First-principles data

compound; symmetry; functional; remark; top optical phonon [cm⁻¹]
Ba8ZnGa2; C2/m; DFT-r2SCAN; without LO-TO splitting; 109
trigonal Ca₂CdI₆; P3̄1m; MACE-MPA-0+D3(BJ) (machine-learned potential); without LO-TO splitting; 181
orthorhombic SrMg₂CrN₄; Pmn2₁; DFT-PBEsol; without LO-TO splitting; 882
monoclinic La₃Co₂Ni₄; C2/m; DFT-PBEsol; without LO-TO splitting; 283
rhombohedral ordered In₀.₄Al₀.₆P; R3m; DFT-PBEsol; without LO-TO splitting; 450
orthorhombic Au₅Ag₆Cu; Immm; DFT-PBEsol; without LO-TO splitting; 169
VNi2Zn; P4/mmm; DFT (LDA); without LO-TO splitting; 313
tetragonal HfTa₂Al₂; P4/mbm; MACE-MPA-0 (machine-learned potential); without LO-TO splitting; 366
TaNb6; I4/mmm; DFT-PBEsol; without LO-TO splitting; 220
trigonal Co₂Ni₇; P3̄1m; EAM (force field); without LO-TO splitting; 278
cubic TaRuCoGa; F4̄3m; DFT-r2SCAN; without LO-TO splitting; 217
rhombohedral CsReCl₆; R3̄; PET-OMat-S (machine-learned potential); without LO-TO splitting; 360
monoclinic Y₆GeTe₃Se₂; C2/m; DFT-PBEsol; without LO-TO splitting; 221
rhombohedral Fe₃Ni₅; R3m; PET-OMat-S (machine-learned potential); without LO-TO splitting; 304
hexagonal SrCu₃Si₂; P6₃/mmc; DFT-PBEsol; without LO-TO splitting; 318
Ta2VSi2; P4/mbm; PET-OMat-S (machine-learned potential); without LO-TO splitting; 488